BaCF (C2/m), P_C, 1/8 substitution; r²SCAN; M_tot per cell 1 Bohr magnetons; maximum local spin moment 0.220 Bohr magnetons
MgVO3 (Cmcm), Zn substituting for V, 12.5% Zn; BEEF-vdW; M_tot per cell 5.001 Bohr magnetons; maximum local spin moment 0.919 Bohr magnetons
MgZn4O5 (Immm), Ag_Zn (site 2 of 2), 1/20 substitution; r²SCAN; M_tot per cell 1 Bohr magnetons; maximum local spin moment 0.412 Bohr magnetons
Ba2F2BrI (P4mm), neutral F vacancy, 24-atom cell; MS1; M_tot per cell 1 Bohr magnetons; maximum local spin moment 0.032 Bohr magnetons
In4P3Sb (P1), Sn_Sb, 1/4 substitution; LDA (remark: doubtful); M_tot per cell 0.293 Bohr magnetons; maximum local spin moment 0.040 Bohr magnetons
Be2Zn2STe3 (P-4m2), In substituting for Be, 1 in 8; HSE (remark: doubtful); M_tot per cell 0.000 Bohr magnetons; maximum local spin moment 0.000 Bohr magnetons
germanium disulphide (I-42d), I_S, 1/20 substitution; r²SCAN; M_tot per cell 1 Bohr magnetons; maximum local spin moment 0.220 Bohr magnetons
rock-salt baria (Fm-3m), Zr_Ba, 1/16 substitution; DD-r2SCANH (remark: doubtful); M_tot per cell 0.250 Bohr magnetons; maximum local spin moment 0.005 Bohr magnetons
Cu2ZnGeS2Te2 (C2), Br_S, 1/8 substitution; r2SCAN+D3(BJ); M_tot per cell 0.993 Bohr magnetons; maximum local spin moment 0.153 Bohr magnetons
CaTi2O4-type magnesium aluminium oxide, W_Mg, 1/6 substitution; mBEEF; M_tot per cell 1.998 Bohr magnetons; maximum local spin moment 1.456 Bohr magnetons
CdTiO3 (Pmc21), neutral Ti vacancy, 40-atom cell; TASK; M_tot per cell 4 Bohr magnetons; maximum local spin moment 0.805 Bohr magnetons
HfTi2SiO8 (Cmm2), V substituting for Ti (site 2 of 2), 1 in 4; r2SCAN+rVV10; M_tot per cell 1 Bohr magnetons; maximum local spin moment 0.833 Bohr magnetons